{"compound": "AgCuMgSiSe4", "space_group": "I-4", "method": "HSE", "computed VBM–CBM gap [eV]": 1.88}
{"compound": "Mg2In2Se5", "space_group": "P-3m1", "method": "r2SCAN+D3(BJ)", "reciprocal of the direction-averaged inverse hole effective mass [m₀]": 0.637}